DFT results

* ErRu2Si2 (#139), (100) surface plane, film thickness 4.1 Å: CHGNet 0.3.0 (machine-learned potential) surface formation energy 1.13 J m-2
* CrIr2 (#63), (001) surface plane, film thickness 10.6 Å: PBEsol surface formation energy 2.96 J m-2
* Ca2BiAs (#123), (110) surface plane, film thickness 5.0 Å: r²SCAN+SOC surface formation energy 0.46 J m-2
* Ba4SbBiO (#107), (100) surface plane, film thickness 10.4 Å: r2SCAN surface formation energy 0.56 J m-2
* Ag2CuSnSe4 (#82), (100) surface plane, film thickness 8.8 Å: r2SCAN surface formation energy 0.52 J m-2
* Pd8AuSn6 (#148), (0001) surface plane, film thickness 10.9 Å: r2SCAN (remark: doubtful: it includes the strain energy of another functional's geometry) surface formation energy 0.66 J m-2
* Hf2ZrC2N (P-3m1), (10-10) surface, 8.4 Å film: r²SCAN+SOC (remark: doubtful: it includes the strain energy of another functional's geometry) surface formation energy 3.97 J m-2
* V3Cr2Ru (P4/mmm), (110) surface, 4.1 Å film: PET-OMat-S (machine-learned potential) surface formation energy 2.85 J m-2
* HfTiMoCu (P4mm), (110) surface, 9.1 Å film: r²SCAN+SOC surface formation energy 2.11 J m-2
* scheelite-type YVO4, (101) surface plane, film thickness 13.7 Å: r²SCAN+rVV10 surface formation energy 1.31 J m-2
* rock-salt ScSe (#225), (110) surface plane, film thickness 9.5 Å: LDA (remark: doubtful: it includes the strain energy of another functional's geometry) surface formation energy 1.07 J m-2
* YPd2Ga (#62), (001) surface plane, film thickness 8.3 Å: PET-OMAD-S (machine-learned potential) surface formation energy 1.34 J m-2
* Pb3CdSeTe3 (#8), (010) surface plane, film thickness 11.0 Å: r²SCAN+SOC (remark: doubtful: it includes the strain energy of another functional's geometry) surface formation energy 0.32 J m-2
* Ni6Zn8Ga (#148), (0001) surface plane, film thickness 9.7 Å: HSE12s (remark: doubtful: it includes the strain energy of another functional's geometry) surface formation energy 1.16 J m-2
* Cs2UBr6 (#225), (111) surface plane, film thickness 19.1 Å: PBEsol+SOC surface formation energy 0.05 J m-2
* Y2Al (#62), (010) surface plane, film thickness 10.1 Å: HSE06 (remark: doubtful: it includes the strain energy of another functional's geometry) surface formation energy 1.18 J m-2
* La2Cr2CSi2 (#139), (100) surface plane, film thickness 6.0 Å: SevenNet-0 (machine-learned potential) surface formation energy 0.94 J m-2
* Na2TlAs (P21/m), (010) surface, 11.3 Å film: PET-OMat-S (machine-learned potential) surface formation energy 0.33 J m-2
* ordered W0.75Mo0.25C (#187), (11-20) surface plane, film thickness 7.2 Å: r²SCAN+SOC (remark: doubtful: it includes the strain energy of another functional's geometry) surface formation energy 3.89 J m-2
* MgZn2O3 (#9), (010) surface plane, film thickness 14.5 Å: BEEF-vdW (remark: doubtful: it includes the strain energy of another functional's geometry) surface formation energy 1.22 J m-2
* Fe5Co (#164), (11-20) surface plane, film thickness 4.0 Å: HSE06 (remark: doubtful: it includes the strain energy of another functional's geometry) surface formation energy 2.30 J m-2
* Sc2Te3 (#148), (10-10) surface plane, film thickness 8.1 Å: SCAN (remark: doubtful: it includes the strain energy of another functional's geometry) surface formation energy 0.56 J m-2
* CdZn4Se3Te2 (#44), (010) surface plane, film thickness 8.4 Å: mBEEF (remark: doubtful: it includes the strain energy of another functional's geometry) surface formation energy 0.28 J m-2
* Pt4Ag (#12), (001) surface plane, film thickness 17.9 Å: EAM (force field) surface formation energy 2.85 J m-2
* Sc5Ir4In (P4/mmm), (110) surface, 8.8 Å film: HSE06 (remark: doubtful: it includes the strain energy of another functional's geometry) surface formation energy 1.88 J m-2
* HfNiSi (#166), (10-11) surface plane, film thickness 10.5 Å: PBEsol surface formation energy 2.13 J m-2
* Sr3IrN3 (#176), (0001) surface plane, film thickness 13.1 Å: LDA (remark: doubtful: it includes the strain energy of another functional's geometry) surface formation energy 0.91 J m-2
* W3MoCr2 (P4/mmm), (101) surface, 5.8 Å film: r2SCAN surface formation energy 3.46 J m-2
* Ag2CdSiSeTe3 (#8), (010) surface plane, film thickness 17.5 Å: r²SCAN+D3(BJ) (remark: doubtful: it includes the strain energy of another functional's geometry) surface formation energy 0.50 J m-2
* La2Zn3Al6 (#189), (10-10) surface plane, film thickness 20.1 Å: PBEsol surface formation energy 1.39 J m-2
* ordered Hf0.5Ti0.5B2 (#119), (100) surface plane, film thickness 4.8 Å: SevenNet-0+D3(BJ) (machine-learned potential) surface formation energy 3.77 J m-2
* FeCo2Al3 (P4/mmm), (101) surface, 8.0 Å film: PET-OMat-S (machine-learned potential) surface formation energy 2.45 J m-2